Simulation summary

amorphous gallium zinc oxide (1:2 Ga:Zn) with one O replaced by N, O site originally coordinated by two Ga at 1.86 and 1.87 Å and one Zn at 2.00 Å
functional: DFT-r2SCAN
remark: a learned potential made the glass; not checked against measurements, and a related check on crystals missed; a single hole may be bound too weakly; one site in one model
effective correlation energy U: 0.23 eV

an O vacancy near the interface of HfO2/SiO2 on Si(001), 2.6 Å into the amorphous SiO2 from interface 3, the second interface of SiO2 with HfO2, at a site bonded to 1 Hf + 1 Si
functional: TASK
remark: one site in one model; the same calculation in HSE06 missed its lab check
effective correlation energy U (charge +1): 0.15 eV

O_i in a-In-Ga-O (In:Ga = 3:1), peroxide site, bond lengths at q = 0: O–In 2.20 and 2.24 Å on one end, O–Ga 1.89 Å and O–In 2.14 Å on the other
functional: HISS
remark: a learned potential made the glass; not checked against measurements, and a related check on crystals missed; a single hole may be bound too weakly; one site in one model
effective correlation energy U: -0.54 eV

interstitial C near the SiO₂/4H-SiC interfaces on both polar faces, 6.1 Å into the 4H-SiC from interface 2, the C face, (000-1), of 4H-SiC against SiO2, bonded to 1 C + 2 Si at charge +2, bonded to 4 Si at charge -2
functional: TASK
remark: one site in one model; a lower state of another sort isn't counted; the same calculation in HSE06 missed its lab check
effective correlation energy U (charge +1): 0.71 eV

interstitial H near the interface of SiO2 on Si(110), 2.2 Å into the Si from interface 1, bonded to 2 Si at charge +1, bonded to 1 Si at charge -1
functional: DFT-r2SCAN
remark: one site in one model; the same calculation in HSE06 missed its lab check
effective correlation energy U (charge 0): -0.45 eV

oxygen interstitial close to the amorphous HfO₂/amorphous In₃GaZn₂O₈ interface, 1.8 Å into the amorphous In3GaZn2O8 from interface 1, bonded to 1 Hf + 1 In + 1 O at charge +2, bonded to 2 Hf + 1 Zn at charge -2
functional: TASK
remark: one site in one model; its depth differs with its charge; the same calculation in HSE06 missed its lab check
effective correlation energy U (charge +1): 1.11 eV
effective correlation energy U (charge 0): 1.10 eV
effective correlation energy U (charge -1): -0.19 eV

peroxo species hosting self-trapped holes (charge state +2) in amorphous In-Ga-Zn-O (cation composition 1:3:2), in a few-Å radius around an O site at the VB edge, original nearest neighbors Ga 1.84 Å, Ga 1.86 Å, Zn 1.97 Å
functional: DD-PBE0
remark: a learned potential made the glass; not checked against measurements, and a related check on crystals missed; a single hole may be bound too weakly; one site in one model
effective correlation energy U: -0.42 eV

near-interface oxygen vacancy at Al₂O₃/4H-SiC(0001), Si-face (0001) 4H-SiC/a-Al₂O₃ interface 1, site 4.8 Å into the Al₂O₃, bonded to 4 Al
functional: DFT-r2SCAN
remark: one site in one model; a lower structure may be missing; the same calculation in HSE06 missed its lab check
effective correlation energy U (charge +1): -0.21 eV

an interstitial O2 molecule in amorphous In-Ga-Zn oxide (In:Ga:Zn = 3:2:1), at a site beside a void where it rests at charge 0 as a triplet O2 molecule, with O bonded to no metal, and O bonded to In at 2.39 Å
functional: DFT-HSE06
remark: a learned potential made the glass; not checked against measurements, and a related check on crystals missed; one site in one model
effective correlation energy U: 0.26 eV

nitrogen incorporated in place of oxygen in an amorphous oxide of In, Ga and Zn in the atomic ratio 5:1:3, O site with d(O–Ga) = 1.85 Å and d(O–Zn) = 1.94, 1.95 Å in the defect-free cell
functional: DFT-HSE06
remark: a learned potential made the glass; not checked against measurements, and a related check on crystals missed; a single hole may be bound too weakly; one site in one model
effective correlation energy U: -0.01 eV

Si dangling bond back-bonded to two Si and one O near the HfO₂/Si(001) interface, 0.6 Å from the bottom HfO₂/Si(001) interface (interface 2), on the Si side
functional: DFT-HSE06
remark: one site in one model; this method failed its lab check
effective correlation energy U (charge 0): 0.68 eV

amorphous indium zinc oxide (1:2 In:Zn) with one O replaced by N, O site, first shell in the undefected cell: 2 Zn at 1.95, 2.03 Å + 2 In at 2.12, 2.51 Å
functional: DD-PBE0
remark: a learned potential made the glass; not checked against measurements, and a related check on crystals missed; a single hole may be bound too weakly; one site in one model; includes a lasting rearrangement of the glass
effective correlation energy U: 0.16 eV

an O vacancy near the interface of amorphous Al2O3 on amorphous InGaZnO4, 1.6 Å into the amorphous InGaZnO4 from interface 2, at a site bonded to 2 In + 2 Zn
functional: HISS
remark: one site in one model; includes a wider rearrangement of the stack; not converged with the cell's size; a lower structure may be missing; the same calculation in HSE06 missed its lab check
effective correlation energy U (charge +1): -1.12 eV

amorphous In-Zn-O (In:Zn = 1:5) containing one interstitial O₂ molecule, cavity-adjacent position occupied in the 0 charge state by spin-triplet O₂, with a 2.34 Å Zn–O bond and the second O uncoordinated by metal
functional: HSE06 (relaxed in HSE06)
remark: a learned potential made the glass; not checked against measurements, and a related check on crystals missed; one site in one model; includes a lasting rearrangement of the glass
effective correlation energy U: 1.55 eV

amorphous gallium zinc oxide (2:1 Ga:Zn) with one O replaced by N, nearest neighbors of the original O atom: Ga (1.94 Å), Zn (1.97 Å), Zn (1.98 Å), Ga (2.13 Å)
functional: DFT-r2SCAN
remark: a learned potential made the glass; not checked against measurements, and a related check on crystals missed; a single hole may be bound too weakly; one site in one model
effective correlation energy U: 0.07 eV

nitrogen incorporated in place of oxygen in an amorphous oxide of In, Ga and Zn in the atomic ratio 4:1:1, site mean
functional: HISS
remark: a learned potential made the glass; not checked against measurements, and a related check on crystals missed; a single hole may be bound too weakly
effective correlation energy U: 0.37 eV

N on O's site in amorphous InGaZnO4 (cooled at 270 K/ps), at an O site originally bonded to Ga at 1.83 Å, Zn at 2.02 Å, In at 2.14 Å, In at 2.21 Å
functional: DFT-r2SCAN
remark: a learned potential made the glass; not checked against measurements, and a related check on crystals missed; a single hole may be bound too weakly; one site in one model
effective correlation energy U: 0.46 eV

an N vacancy near the interface of SiO2 on the polar faces of GaN, 3.9 Å into the GaN from interface 1, the Ga face, (0001), of GaN against SiO2, at a site bonded to 4 Ga
functional: TASK
remark: one site in one model; not converged with the cell's size; the same calculation in HSE06 missed its lab check
effective correlation energy U (charge +2): -0.16 eV

V_O near the SiO₂/Si₃N₄ interface, 0.2 Å from interface 1 in a-Si₃N₄, coordinated by 2 Si
functional: DFT-r2SCAN
remark: one site in one model; the defect moves or rebonds away from this site; not converged with the cell's size; the same calculation in HSE06 missed its lab check
effective correlation energy U (charge +1): -1.02 eV

N on O's site in amorphous Ga2O3, at an O site originally bonded to Ga at 1.85 Å, Ga at 1.85 Å, Ga at 1.96 Å
functional: HSE06 (relaxed in HSE06)
remark: a learned potential made the glass; not checked against measurements, and a related check on crystals missed; one site in one model
effective correlation energy U: 0.29 eV

missing O atom near the interface of amorphous HfO₂ with amorphous InGaZnO₄, mixed Ga/In coordination (1 Ga, 3 In), 4.1 Å inside a-InGaZnO₄ from interface 2
functional: DFT-r2SCAN
remark: one site in one model; the defect moves or rebonds away from this site; a nearby site is lower; a lower state of another sort isn't counted; a lower structure may be missing; the same calculation in HSE06 missed its lab check
effective correlation energy U (charge +1): -0.02 eV

missing O atom near the interface of amorphous SiO₂ with amorphous InGaZnO₄, 4.1 Å from interface 1 in a-SiO₂, coordinated by 2 Si
functional: DFT-r2SCAN
remark: one site in one model; not converged with the cell's size; the same calculation in HSE06 missed its lab check
effective correlation energy U (charge +1): -0.40 eV

interstitial O in amorphous In-Zn oxide (In:Zn = 5:1), at a site where it rests at charge 0 as a peroxide ion, with O bonded to In at 2.11 Å, In at 2.17 Å, and O bonded to In at 2.12 Å, In at 2.16 Å
functional: DFT-HSE06
remark: a learned potential made the glass; not checked against measurements, and a related check on crystals missed; a single hole may be bound too weakly; one site in one model; includes a lasting rearrangement of the glass; a lower form of another sort isn't counted
effective correlation energy U: -1.68 eV

interstitial H near the interface of GeO2 on Ge(001), 2.4 Å into the amorphous GeO2 from interface 1, bonded to 1 O at charge +1, bonded to 1 O at charge -1
functional: TASK
remark: one site in one model; the H stays a proton, with its electrons on the stack's own atoms; its depth differs with its charge; the same calculation in HSE06 missed its lab check
effective correlation energy U (charge 0): 0.68 eV

Si4O5N2 on Si(001), Si dangling bond (backed by three Si, a centre of the Pb family) near the interface, 0.9 Å into the Si from interface 1
functional: TASK
remark: one site in one model; the same calculation in HSE06 failed its lab check
effective correlation energy U (charge 0): 1.29 eV

interstitial H near the interface of amorphous HfO2 on amorphous InGa3Zn2O8, 0.9 Å into the amorphous InGa3Zn2O8 from interface 1, bonded to 1 O at charge +1, bonded to 1 O at charge -1
functional: HISS
remark: one site in one model; includes a wider rearrangement of the stack; the H stays a proton, with its electrons on the stack's own atoms; the same calculation in HSE06 missed its lab check
effective correlation energy U (charge 0): -2.48 eV

near-interface hydrogen interstitial in HfO₂/SiO₂/strained Si₀.₇₅Ge₀.₂₅(001) (lattice-matched in plane to Si), 6.6 Å from interface 4 on the Si₀.₇₅Ge₀.₂₅ side, bottom Si₀.₇₅Ge₀.₂₅(001) surface in contact with SiO₂, bound to 2 Si in the +1 charge state and 1 Si in the -1 state
functional: HISS
remark: one site in one model; the same calculation in HSE06 missed its lab check
effective correlation energy U (charge 0): -0.23 eV

O_i defect in amorphous In-Ga-Zn oxide, cation ratio In:Ga:Zn = 10:1:1, peroxide configuration when the defect charge is 0, one O coordinated by Zn (2.10 Å) and In (2.28 Å), the other by three In (2.18, 2.19, 2.37 Å)
functional: DFT-HSE06
remark: a learned potential made the glass; not checked against measurements, and a related check on crystals missed; a single hole may be bound too weakly; one site in one model; includes a lasting rearrangement of the glass
effective correlation energy U: -0.85 eV

an S vacancy near the interface of amorphous HfO2 on monolayer MoS2, 1.5 Å into the monolayer MoS2 from interface 2, at a site bonded to 3 Mo
functional: HSE06+D3(BJ)
remark: one site in one model; a broken-symmetry spin state; this method missed its lab check
effective correlation energy U (charge 0): 1.26 eV
effective correlation energy U (charge -1): 0.54 eV

missing O atom near the interface of amorphous Al₂O₃ with amorphous In₃GaZn₂O₈, 3.2 Å from interface 2 in a-Al₂O₃, coordinated by 3 Al
functional: DFT-r2SCAN
remark: one site in one model; a nearby site is lower; a lower state of another sort isn't counted; not converged with the cell's size; a lower structure may be missing; the same calculation in HSE06 missed its lab check
effective correlation energy U (charge +1): -1.12 eV

O_i defect in amorphous In-Ga-Zn oxide, cation ratio In:Ga:Zn = 1:3:6, at a site where it rests at charge 0 as a peroxide ion, with O bonded to Zn at 2.04 Å, In at 2.27 Å, Zn at 2.34 Å, and O bonded to Zn at 1.99 Å, Zn at 2.12 Å
functional: DD-PBE0
remark: a learned potential made the glass; not checked against measurements, and a related check on crystals missed; a single hole may be bound too weakly; one site in one model
effective correlation energy U: -0.43 eV

O_i in a-In-Zn-O (In:Zn = 1:1), site with a peroxo group for q = 0, binding Zn (1.96 Å) and In (2.13 Å) through one O, Zn (1.92 Å) and In (2.35 Å) through the other
functional: DFT-HSE06
remark: a learned potential made the glass; not checked against measurements, and a related check on crystals missed; a single hole may be bound too weakly; one site in one model; a lower form of another sort isn't counted
effective correlation energy U: -0.63 eV